Ni4Fe [No. 65] (transition: Curie) was studied in r2SCAN linear response, Monte Carlo, where its Curie temperature by linear response equals 1481 K. In the lab, Ni4Fe (Fm-3m) shows a Curie temperature of 873 K.
shandite-type Sn2Co3S2 (transition: Curie) was studied in r2SCAN linear response, Monte Carlo, where its Curie temperature by linear response equals 102 K. Measurements on Sn2Co3S2 (R-3m) find a Curie temperature of 175 K (shandite).